DFT results

GW (G0W0 from r2SCAN) predicts that Rb2KInF6 in I4/m has a calculated widest gap in the density of states around EF of 9.298 eV and a calculated energy separation between the highest filled and lowest empty states of 9.298 eV. PET-OMat-S (machine-learned potential) predicts that the (100) surface of tetragonal SrRuSn₃ in I4mm, no. 107 (d_slab = 7.2 Å) has a specific surface energy of 0.67 J/m^2. DFT-HSE06 predicts that the (11-20) surface of TaCu2 in P6/mmm (4.2 Å film) has a N(E) within ~0.2 eV of EF of 0.855 states/eV per atom. DFT-r2SCAN gives neutral Pt_{Rh} (site 1 of 2) in tetragonal RuRh₂Pt in I4̄m2, no. 119 (32-atom supercell) a N(E) within ~0.4 eV of EF of 1.181 states/eV per atom. r2SCAN+D3(BJ)-ATM gives neutral Hᵢ in tetragonal Y₂Pt₄Ge₃Si in P4̄m2, no. 115 (pure-element reservoirs, 30-atom supercell) (remark: doubtful: it includes the strain energy of another functional's geometry) an energy of formation of 0.30 eV. DFT-PBEsol gives the (11-20) surface of In3Se in R-3m (3.9 Å film) a N(E) within ~0.2 eV of EF of 0.341 states/eV per atom. DFT-r2SCAN predicts that VIr5 in Amm2 has a calculated electronic band gap of 0.00 eV. r2SCAN+rVV10 gives neutral V_{O} (next to 2 Be) in monoclinic Cs₂BeO₂ in C2/m, no. 12 (30-atom supercell) a calculated widest gap in the density of states around EF of 1.812 eV and a calculated energy separation between the highest filled and lowest empty states of 1.208 eV. DFT-r2SCAN predicts that the (112̄0) surface of rhombohedral Rb₄SeTe in R3̄m, no. 166 (d_slab = 8.7 Å) has an ionization energy of 3.60 eV. r2SCAN+rVV10 predicts that Pt3AgCu8 in C2/m has a N(E) within ~0.4 eV of EF of 0.394 states/eV per atom. DFT-PBEsol predicts that neutral Fᵢ in tetragonal La₂NbO₅ in I4/m, no. 87 (pure-element reservoirs, 32-atom supercell) has an energy of formation of -1.56 eV. DFT-HSE06 gives tetragonal Ba₂SrInO in P4/mmm, no. 123 a N(E) within ~0.4 eV of EF of 0.482 states/eV per atom. PBEsol+DMFT gives SrCoTeO5 in C2/c a calculated electronic band gap of 2.31 eV. SCAN+rVV10 predicts that the (100) surface of SrMnSb2 in P4/nmm (6.5 Å film) (remark: not the ground state) has a N(E) within ~0.2 eV of EF of 0.517 states/eV per atom, a near-EF spin polarization of 42.37 % and a maximum local spin moment of 3.139 μB. SOGGA predicts that neutral La_{Pd} (site 1 of 3) in orthorhombic La₂PtPd₅ in Pbam, no. 55 (pure-element reservoirs, 32-atom supercell) (remark: doubtful: it includes the strain energy of another functional's geometry) has an energy of formation of 0.48 eV. DFT (LDA) predicts that Sb_{Co} in hexagonal Co₃Si in P6₃/mmc, no. 194 (substituted fraction x = 1/18) (remark: doubtful: it includes the strain energy of another functional's geometry) has a ΔE_sub of 2.21 eV. DFT-r2SCAN gives the (111) surface of Ni2As in Fm-3m (15.6 Å film) a specific surface energy of 0.95 J/m^2. DFT-PBEsol gives Al_{Si} in orthorhombic Cu₂SiSSe₂ in Cmc2₁, no. 36 (substituted fraction x = 1/6) a ΔE_sub of -1.05 eV. DFT-PBEsol predicts that As_{N} (site 1 of 3) in trigonal In₂NP in P3m1, no. 156 (substituted fraction x = 1/9) has a ΔE_sub of -0.79 eV. TASK predicts that As_{Si} (site 6 of 11) in monoclinic SnSi₁₁ in Pm, no. 6 (substituted fraction x = 1/22) has a calculated energy separation between the highest filled and lowest empty states of 0.000 eV. PET-OMat-S (machine-learned potential) gives Hf2Pd3Ag in P4mm a lowest optical phonon frequency at Γ (imaginary shown as negative) of 73.12 cm^-1. MACE-MPA-0 (machine-learned potential) predicts that monoclinic LaScTa₂O₈ in P2, no. 3 has a formation energy per atom of -3.36 eV atom⁻¹. DFT-PBEsol predicts that neutral V_{O} (next to 3 Cu and 1 Mg) in orthorhombic MgCu₂O₄ in Imma, no. 74 (pure-element reservoirs, 28-atom supercell) has an energy of formation of 0.41 eV. DFT-r2SCAN gives monoclinic Al₆AsSb₅ in C2, no. 5 a formation energy per atom of -0.32 eV atom⁻¹.